Calculated properties

1. L12 AuCu3, Ga_{Au}, 1/8 substitution: HSE06 density of states within about 0.4 eV of the Fermi level 0.238 states/eV per atom
2. PdIn (P213), (001) surface, 10.4 Å thick: PBEsol work function 4.4 eV